First-principles data

compound	symmetry	system	method	remark	formation energy per atom [eV/atom]
Co4Rh	I4/m	-	RPA@PBEsol	doubtful: it includes the strain energy of another functional's geometry	-0.01
KLaZrSnO₆	P-42c	-	MACE-MPA-0+D3(BJ) (machine-learned potential)	-	-2.87
Cu₂CdSnSTe₃	Cm	-	MACE-MPA-0 (machine-learned potential)	-	-0.28
RbLiH₂Br₂Cl₂	P1	-	HSE06	-	-1.17
Mn3Pd7	C2/m	spins ferromagnetic	vdW-DF-cx	doubtful: it includes the strain energy of another functional's geometry	-0.17
Pb8S3Se4Te	P4/mmm	-	SCAN	-	-0.56
In₂Al₃P₂Sb₃	R3m	-	r2SCAN	-	-0.29
Co₂NiAl₃	P4/mmm	-	LDA	doubtful: it includes the strain energy of another functional's geometry	-0.69